Simulation summary

At the HSE06+D3 level, triclinic BaSb2F12 in P-1 shows a net magnetic moment of 0.00 μB per atom.